Compound & Case & Functional & Remark & Result \\
\hline
clean anatase-TiO2(101) slab & N atom (bonded to H and 2 C, and to Ti of the surface) of intact adsorbed HNMe2, coverage 0.86 per nm² & r²SCAN ΔSCF on r²SCAN+rVV10 geometries & - & N 1s core-level binding energy (CLBE, from the surface's pre-adsorption vacuum level, aligned to one measured peak) 405.41 eV \\
Ta2O5 (amorphous, 4.7 surface OH per nm²) & N atom (in C7H12HfNO; bonded to 2 C and Hf; accepting an H bond from O) of the adsorbed product of the step O-Hf(C5H5)(NMe2)2* + H2O → O-Hf(C5H5)(NMe2)(OH)* + HNMe2 (earlier: HfCp(NMe2)3 binds at O-H and loses NMe2 as HNMe2), coverage 0.79 per nm² & r²SCAN ΔSCF on r²SCAN+rVV10 geometries & its lab check passed, but had no case like this; one small patch, and a learned potential made the glass; the surface is metastable, as it has a lower form; the product may have lower forms & N 1s core-level binding energy (CLBE, from the surface's pre-adsorption vacuum level, aligned to one measured peak) 402.81 eV \\
clean Al(111) surface & N atom (bonded to 2 C and Zr, and to Al of the surface; one of 2 alike) of intact adsorbed Zr(NMe2)4, coverage 0.91 per nm² & RPBE ΔSCF on r²SCAN+rVV10 geometries & its lab check passed, but had no case like this & binding energy of the N 1s photoemission line (zero at the Fermi level, calibrated using one measured line) 398.62 eV \\
clean cubic TaN(100) in a distorted geometry & surface N atom (bonded to 5 Ta, and to Mo of the adsorbate; 0.6 Å below the adsorbate-free surface's top heavy atom) beside intact adsorbed MoCl5, coverage 0.65 per nm² & PBEsol ΔSCF on r²SCAN+rVV10 geometries & its lab check passed, but had no case like this; the thin slab distorts; the surface is metastable, as it has a lower form; may be in another magnetic state; the slab is probably too thin, so it may be 0.4 eV off & binding energy of the N 1s photoemission line (zero at the Fermi level, calibrated using one measured line) 398.22 eV; ΔEB(N 1s) relative to the substrate line -0.42 eV \\
fluorine-passivated Si(100)-2×1 surface with a single F on every dimer atom & N atom (in C2H6N; bonded to 2 C, and to Si of the surface) of reacted Sn(NMe2)4 (split into C6H18FN3Sn (with F from the slab, with no bond to the surface) and C2H6N (on Si)), coverage 0.85 per nm² & HSE06 ΔSCF on r²SCAN+rVV10 geometries & its lab check passed, but had no case like this; other products may be lower & N 1s core-level binding energy (CLBE, from the surface's pre-adsorption vacuum level, aligned to one measured peak) 404.07 eV \\
bare Ge(100) in the p(2×2) buckled-dimer reconstruction & N atom (bonded to 2 N) of intact adsorbed benzotriazole, coverage 0.78 per nm² & PBEsol ΔSCF on r²SCAN+rVV10 geometries & its lab check passed, but had no case like this; less sure, as electrons probably drifted into a level that the hole pulls down & N 1s core-level binding energy (CLBE, from the surface's pre-adsorption vacuum level, aligned to one measured peak) 405.10 eV \\
hydroxylated α-Al2O3(0001), with 15.3 bridging OH per nm² & N atom (in a molecule with no bond to the surface; bonded to H, C and Si; donating an H bond to O) of intact adsorbed SiH2(NHtBu)2, coverage 0.73 per nm² & HSE06 ΔSCF on r²SCAN+rVV10 geometries & its lab check passed, but had no case like this & N 1s core-level binding energy (CLBE, from the surface's pre-adsorption vacuum level, aligned to one measured peak) 402.45 eV \\
amorphous Al2O3 on an amorphous InGaZn4O7 substrate & added N atom (bonded to 1 Ga at 1.94 Å, 2 Zn at 2.04 to 2.08 Å and 2 In at 2.13 to 2.42 Å; 6.3 Å into the amorphous InGaZn4O7 from the interface) at N on O's site with added H (charge 0; 6.8 Å into the amorphous InGaZn4O7 from the interface) in a stack & HSE06 ΔSCF & atoms' shifts narrowly missed their lab check; one small model of the interface; includes a wider rearrangement of the stack & N 1s peak position (binding energy, amorphous InGaZn4O7 VBM at zero, calibrated to one experimental peak) 394.61 eV \\
pristine monoclinic ZrO2(-111) & N atom (bonded to H, N and C) of intact adsorbed benzotriazole, coverage 0.75 per nm² & r²SCAN ΔSCF on r²SCAN+rVV10 geometries & its lab check passed, but had no case like this & N 1s core-level binding energy (CLBE, from the surface's pre-adsorption vacuum level, aligned to one measured peak) 407.51 eV \\
clean Cu(111) surface & N atom (bonded to 2 C and Hf, and to Cu of the surface; one of 2 alike) of intact adsorbed Hf(NEtMe)4, coverage 0.67 per nm² & RPBE ΔSCF on r²SCAN+rVV10 geometries & its lab check passed, but had no case like this & binding energy of the N 1s photoemission line (zero at the Fermi level, calibrated using one measured line) 398.16 eV \\
fluorinated monoclinic HfO2(001), with 7.6 bridging F per nm² & N atom (bonded to 2 C and Si, and to Hf of the surface) of intact adsorbed SiMe3(NMe2), coverage 0.95 per nm² & HSE06 ΔSCF on r²SCAN+rVV10 geometries & its lab check passed, but had no case like this; one of several forms of this termination; the surface is metastable, as it has a lower form & N 1s core-level binding energy (CLBE, from the surface's pre-adsorption vacuum level, aligned to one measured peak) 404.75 eV \\
bare GaN(10-10) & surface N atom (bonded to 3 Ga, and to Sn of the adsorbate; 0.1 Å above the adsorbate-free surface's top heavy atom) beside intact adsorbed Sn(NMe2)4, coverage 1.01 per nm² & HSE06 ΔSCF on r²SCAN+rVV10 geometries & its lab check passed, but had no case like this & N 1s core-level binding energy (CLBE, from the surface's pre-adsorption vacuum level, aligned to one measured peak) 402.03 eV; ΔEB(N 1s) relative to the substrate line 0.24 eV \\
bare TiN(100) & surface N atom (bonded to 5 Ti, and to Al of the adsorbate; 0.2 Å above the adsorbate-free surface's top heavy atom) beside intact adsorbed AlMeCl2, coverage 0.86 per nm² & PBEsol ΔSCF on r²SCAN+rVV10 geometries & its lab check passed, but had no case like this & binding energy of the N 1s photoemission line (zero at the Fermi level, calibrated using one measured line) 397.45 eV; ΔEB(N 1s) relative to the substrate line 0.02 eV \\
amorphous Si3N4 terminated with 4.3 F and 4.3 NH per nm² & N atom (bonded to 3 H, and to Si of the surface; donating an H bond to N) of intact adsorbed NH3, coverage 0.86 per nm² & PBEsol ΔSCF on r²SCAN+rVV10 geometries & its lab check passed, but had no case like this; one small patch, and a learned potential made the glass; the surface is metastable, as it has a lower form & N 1s core-level binding energy (CLBE, from the surface's pre-adsorption vacuum level, aligned to one measured peak) 406.13 eV; ΔEB(N 1s) relative to the substrate line 3.20 eV \\
bare Ir(111) & N atom (bonded to 2 C and Hf, and to Ir of the surface; one of 2 alike) of intact adsorbed Hf(NEtMe)4, coverage 0.63 per nm² & PBEsol ΔSCF on r²SCAN+rVV10 geometries & its lab check passed, but had no case like this & binding energy of the N 1s photoemission line (zero at the Fermi level, calibrated using one measured line) 398.11 eV \\
hydroxylated rutile SnO2(110), with 4.7 terminal OH and 4.7 bridging OH per nm² & N atom (in C2H8NOSn; bonded to H, 2 C and Sn; donating an H bond to O) of the adsorbed product of the step (O)2Sn(NMe2)2* + H2O → (O)2Sn(NMe2)(OH)* + HNMe2 (earlier: Sn(NMe2)4 binds at O-H and loses NMe2 as HNMe2, then the grafted group loses NMe2 as HNMe2 to another O-H), coverage 0.78 per nm² & HSE06 ΔSCF on r²SCAN+rVV10 geometries & its lab check passed, but had no case like this; one NMe2 had taken a further hydrogen beforehand, which the equation doesn't show; the product may have lower forms & N 1s core-level binding energy (CLBE, from the surface's pre-adsorption vacuum level, aligned to one measured peak) 405.72 eV \\
amorphous InGaZnO4 with 6.9 OH per nm² & N atom (in C12H29N3Ta; bonded to C and Ta) of the adsorbed product of the step O-H* + Ta(NtBu)(NEt2)3 → O-Ta(NtBu)(NEt2)2* + HNEt2, coverage 0.86 per nm² & PBEsol ΔSCF on r²SCAN+rVV10 geometries & its lab check passed, but had no case like this; one small patch, and a learned potential made the glass; the surface is metastable, as it has a lower form; the product may have lower forms & N 1s core-level binding energy (CLBE, from the surface's pre-adsorption vacuum level, aligned to one measured peak) 401.23 eV \\
clean NiSi(010) surface (indexed in Pnma with b as the shortest axis) & N atom (bonded to 2 C and Zr) of intact adsorbed ZrCp(NMe2)3, coverage 0.44 per nm² & RPBE ΔSCF on r²SCAN+rVV10 geometries & its lab check passed, but had no case like this; the thin slab distorts; the surface is metastable, as it has a lower form; partly dissociated, with a bond stretched by over 18% & binding energy of the N 1s photoemission line (zero at the Fermi level, calibrated using one measured line) 398.04 eV \\
clean Co(0001) surface & N atom (in C5H16NSi2; bonded to H and 2 Si, and to Co of the surface) of reacted SiMe3(NHSiMe3) (split into C5H16NSi2 (on Co) and CH3 (on Co)), coverage 0.68 per nm² & RPBE ΔSCF on r²SCAN+rVV10 geometries & its lab check passed, but had no case like this; other products may be lower & binding energy of the N 1s photoemission line (zero at the Fermi level, calibrated using one measured line) 397.85 eV \\
1 ML H(fcc)/Ru(0001) & N atom (in C16H41HfN4, which has no bond to the surface; bonded to 2 C and Hf; one of 3 alike) of reacted Hf(NEt2)4 (turned into C16H41HfN4 (with H from the slab, with no bond to the surface)), coverage 0.63 per nm² & PBEsol ΔSCF on r²SCAN+rVV10 geometries & its lab check passed, but had no case like this; other products may be lower; the hole is probably overscreened in this small cell & binding energy of the N 1s photoemission line (zero at the Fermi level, calibrated using one measured line) 398.69 eV \\
clean Mo(110) surface & N atom (bonded to 2 C and Ta) of intact adsorbed Ta(NtBu)(NEt2)3, coverage 0.65 per nm² & PBEsol ΔSCF on r²SCAN+rVV10 geometries & its lab check passed, but had no case like this & binding energy of the N 1s photoemission line (zero at the Fermi level, calibrated using one measured line) 398.08 eV \\
AlN(10-10) with one NH2 adsorbed at each top-layer Al site and one H at each top-layer N site & surface N atom (bonded to 3 Al, and to Mg of the adsorbate; 1.7 Å below the adsorbate-free surface's top heavy atom) beside the adsorbed product of the step N-H* + MgCp2 → N-Mg(C5H5)* + CpH, coverage 1.08 per nm² & r²SCAN ΔSCF on r²SCAN+rVV10 geometries & its lab check passed, but had no case like this; the product may have lower forms & N 1s core-level binding energy (CLBE, from the surface's pre-adsorption vacuum level, aligned to one measured peak) 400.54 eV; ΔEB(N 1s) relative to the substrate line -0.32 eV; N 1s CLS in the initial-state approximation, relative to the substrate peak -0.28 eV; core-hole screening contribution to the N 1s BE shift relative to the substrate signal -0.04 eV \\
non-crystalline Si2N2O with 1.7 NH2, 3.4 OH and 3.4 NH terminations per nm² & surface N atom (bonded to 2 H and Si, and to C of the adsorbate; donating 2 H bonds to N; 0.6 Å below the adsorbate-free surface's top heavy atom) beside intact adsorbed MeCHO, coverage 0.85 per nm² & PBEsol ΔSCF on r²SCAN+rVV10 geometries & its lab check passed, but had no case like this; one small patch, and a learned potential made the glass; the surface is metastable, as it has a lower form; at best metastable, as a reacted form is lower & N 1s core-level binding energy (CLBE, from the surface's pre-adsorption vacuum level, aligned to one measured peak) 404.78 eV; ΔEB(N 1s) relative to the substrate line 2.48 eV \\
TiN(001)/m-ZrO2(010)/TiN(001) stack with 5.5 extra O atoms per nm² & N atom (bonded to 5 Ti at 2.06 to 2.10 Å; 2.2 Å from the defect's centre; 4.3 Å into the electrode from the electrode's outer plane) at a Ti vacancy (4.3 Å into the electrode from the electrode's outer plane) in a stack & LAK ΔSCF on r²SCAN geometries & atoms' shifts narrowly missed their lab check; one small model of the interface & N 1s CEBE (zero at EF, scale calibrated to one measured line) 396.45 eV; N 1s core-level shift relative to the mean binding energy inside the defect-free electrode -0.67 eV \\
(0001) face of hexagonal-phase La2O3 after hydroxylation, with OH at an areal density of 10.0 nm⁻² & N atom (in C6H18N3Ta; bonded to 2 C and Ta; N-C 1.44 Å, N-Ta 2.08 Å; one of 2 alike) of the adsorbed product of the step O-H* + O-Ta(NMe2)4* → (O)2Ta(NMe2)3* + HNMe2 (earlier: Ta(NMe2)5 binds at O-H and loses NMe2 as HNMe2), coverage 0.83 per nm² & PBEsol ΔSCF on r²SCAN+rVV10 geometries & its lab check passed, but had no case like this; one of several forms of this termination; the surface is metastable, as it has a lower form; the product may have lower forms; a little less sure, as it converged slowly & N 1s core-level binding energy (CLBE, from the surface's pre-adsorption vacuum level, aligned to one measured peak) 400.94 eV \\
bare GaAs(110) & N atom (bonded to H and 2 Si, and to Ga of the surface) of intact adsorbed SiMe3(NHSiMe3), coverage 0.74 per nm² & PBEsol ΔSCF on r²SCAN+rVV10 geometries & its lab check passed, but had no case like this & N 1s core-level binding energy (CLBE, from the surface's pre-adsorption vacuum level, aligned to one measured peak) 403.67 eV \\
clean Ta(110) surface & N atom (bonded to 2 C, and to 2 Ta of the surface) of intact adsorbed pyridine, coverage 0.81 per nm² & RPBE ΔSCF on r²SCAN+rVV10 geometries & its lab check passed, but had no case like this & binding energy of the N 1s photoemission line (zero at the Fermi level, calibrated using one measured line) 398.65 eV \\
Si0.5Ge0.5(100) with OH and H coadsorbed at the Si and Ge sites, respectively, of every dimer, on alternate sides of the row & N atom (in C11H24N3Zr; bonded to 2 C and Zr; one of 2 alike) of reacted ZrCp(NMe2)3 (turned into C11H24N3Zr (with H from the slab, on O)), coverage 0.82 per nm² & HSE06 ΔSCF on r²SCAN+rVV10 geometries & its lab check passed, but had no case like this; one random arrangement of the alloy; other products may be lower & N 1s core-level binding energy (CLBE, from the surface's pre-adsorption vacuum level, aligned to one measured peak) 401.74 eV \\
Pt(111)-electrode/monoclinic HfO2(010)/Pt(111)-electrode structure & added N atom (bonded to 3 Pt at 2.03 to 2.11 Å and 2 Hf at 2.36 to 2.74 Å; 1.2 Å outside the electrode's outer plane) at interstitial N (1.2 Å outside the electrode's outer plane) in a stack & r²SCAN ΔSCF & atoms' shifts narrowly missed their lab check; one small model of the interface; the oxide's binding energies are probably too high & N 1s CEBE (zero at EF, scale calibrated to one measured line) 397.36 eV \\
hydroxylated wurtzite ZnO(10-10) with 3.0 on-top OH, 3.0 μ-OH and 3.0 H2O per square nanometre & N atom (in C6H18N3Sn; bonded to 2 C and Sn; one of 2 alike) of the adsorbed product of the step O-H* + Sn(NMe2)4 → O-Sn(NMe2)3* + HNMe2, coverage 0.75 per nm² & HSE06 ΔSCF on r²SCAN+rVV10 geometries & its lab check passed, but had no case like this; the product may have lower forms & N 1s core-level binding energy (CLBE, from the surface's pre-adsorption vacuum level, aligned to one measured peak) 402.37 eV \\
silanol-terminated SiO2 (α-cristobalite, (101) face) with 4.9 single ≡Si–OH sites per nm² & N atom (in a molecule with no bond to the surface; bonded to 2 C and Si; accepting an H bond from O) of intact adsorbed SiH3(NMe2), coverage 0.61 per nm² & PBEsol ΔSCF on r²SCAN+rVV10 geometries & its lab check passed, but had no case like this & N 1s core-level binding energy (CLBE, from the surface's pre-adsorption vacuum level, aligned to one measured peak) 404.92 eV \\